LiRuGa2 in Fm-3m, r2SCAN structure | r²SCAN with spin–orbit coupling | resistivity–mean free path product, constant-λ approximation: 8.84 ×10⁻¹⁶ Ω m²
gaseous IrBr⁺, quartet, cation of: iridium monobromide | ωB97X-D3(BJ) | r(Ir-Br): 2.224 Å